First-principles data

* YNb<sub>2</sub>B<sub>6</sub> (10-10) (P6/mmm, No. 191), film thickness 9.4 Å: HISS (remark: doubtful: it includes the strain energy of another functional's geometry) surface energy 4.15 J/m2
* Hf<sub>4</sub>GaGeC<sub>2</sub> (11-20) (P-6m2, No. 187), film thickness 6.5 Å: r²SCAN surface energy 2.29 J/m2